{"formula": "silver sulfide AgS4", "sg": "C2/m, no. 12", "xc": "r2SCAN+rVV10", "shear modulus [GPa]": 13.6, "Young's modulus [GPa]": 35.4, "Poisson ratio": 0.30, "density [g/cm³]": 3.33, "hydrostatic bulk modulus [GPa]": 20.0, "universal anisotropy index": 4.6}
{"formula": "V-Fe-Rh-Ga compound VFeRhGa", "sg": "F-43m, no. 216", "xc": "r2SCAN", "shear modulus [GPa]": 76.9, "Young's modulus [GPa]": 204, "Poisson ratio": 0.33, "density [g/cm³]": 8.95, "hydrostatic bulk modulus [GPa]": 196, "universal anisotropy index": 1.3}
{"formula": "Cs2NaInH6", "sg": "Fm-3m", "xc": "r2SCAN", "shear modulus [GPa]": 17.0, "Young's modulus [GPa]": 41.1, "Poisson ratio": 0.21, "density [g/cm³]": 3.92, "hydrostatic bulk modulus [GPa]": 23.5, "universal anisotropy index": 0.65}
{"formula": "C1 Se5 Zr4", "sg": "C2/m, no. 12", "xc": "r2SCAN", "shear modulus [GPa]": 49.3, "Young's modulus [GPa]": 119, "Poisson ratio": 0.21, "density [g/cm³]": 5.96, "hydrostatic bulk modulus [GPa]": 67.7, "universal anisotropy index": 0.29}
{"formula": "Zr4AsTe5", "sg": "C2/m", "xc": "r2SCAN+rVV10", "shear modulus [GPa]": 38.5, "Young's modulus [GPa]": 94.3, "Poisson ratio": 0.23, "density [g/cm³]": 6.57, "hydrostatic bulk modulus [GPa]": 57.3, "universal anisotropy index": 0.46}
{"formula": "Sr3Pt2Zn3", "sg": "Cmcm", "xc": "r2SCAN", "shear modulus [GPa]": 19.1, "Young's modulus [GPa]": 50.5, "Poisson ratio": 0.32, "density [g/cm³]": 7.17, "hydrostatic bulk modulus [GPa]": 45.9, "universal anisotropy index": 0.52}
{"formula": "Ca5Ge3O", "sg": "I4/mcm", "xc": "r2SCAN", "shear modulus [GPa]": 32.1, "Young's modulus [GPa]": 76.6, "Poisson ratio": 0.19, "density [g/cm³]": 3.28, "hydrostatic bulk modulus [GPa]": 41.5, "universal anisotropy index": 0.10}
{"formula": "Ca6Pt2In", "sg": "Immm", "xc": "r2SCAN", "shear modulus [GPa]": 19.1, "Young's modulus [GPa]": 49.0, "Poisson ratio": 0.28, "density [g/cm³]": 4.76, "hydrostatic bulk modulus [GPa]": 37.8, "universal anisotropy index": 0.08}